{"formula": "ReWCr10", "sg": "P-1", "case": "(001) plane strained biaxially by +2%", "xc": "HSE06", "density of states within about 0.4 eV of the Fermi energy [states/eV per atom]": 0.496, "energy difference ΔE with respect to the unstrained lattice [meV per atom]": 16.20, "⟨σ∥⟩ (tension positive) [GPa]": 10.65}
{"formula": "Hg2PoTe", "sg": "P4/mmm", "case": "uniaxial [110] strain of +3%", "xc": "r2SCAN+SOC", "remark": "doubtful", "energy difference ΔE with respect to the unstrained lattice [meV per atom]": 4.666}